r²SCAN+U run on MoNa2RbO4 [No. 121] finished: absolute value of the nuclear quadrupole coupling constant of sodium = 5.52 MHz, highest Na NQR frequency = 2.76 MHz, electric field gradient V_zz at Mo = 11.7 ×10²¹ V/m², electric field gradient asymmetry η at the molybdenum nucleus = 0.00, absolute value of the nuclear quadrupole coupling constant of molybdenum = 6.22 MHz, highest Mo NQR frequency = 1.87 MHz
r²SCAN shifted to the HSE06 gap run on AgPdAuF6 [P42nm] finished: long-wavelength refractive index = 3.04, optical dielectric constant = 9.26, refractive index at a wavelength of 589 nm = 2.25, double refraction at long wavelengths = 0.450, 589 nm birefringence = 1.165, E_onset (direct absorption, α = 1/μm) = 1.27 eV